First-principles data

At the HSE06 ΔSCF on r²SCAN+rVV10 geometries level, a surface Hf atom (bonded to 6 O, and to F of the adsorbate; 3.3 Å below the adsorbate-free surface's top heavy atom; one of 2 alike) beside intact adsorbed TaF5 on OH-terminated amorphous HfO2 (6.7 OH nm⁻²) (adsorbed at a surface density of 0.84 × 10¹⁴ per cm²) (remark: its lab check passed, but had no case like this; one small patch, and a learned potential made the glass; less sure for a transition metal in a compound) shows a core-level Hf 4f7/2 binding-energy shift (relative to the substrate's own line) of 0.28 eV.